Calculated properties

r2SCAN+rVV10 gives orthorhombic BrFGe in Pna2_1, No. 33 a heat of formation of -1.37 eV per atom.